{"compound": "Au2In2SnSb", "space_group": "R3m", "method": "SG4", "volume [Å³/atom]": 24}
{"compound": "Bi2 In4 P1 Sb1", "space_group": "I-4, tetragonal", "system": "+3% biaxial strain in the (001) plane", "method": "PBEsol", "volume [Å³/atom]": 34}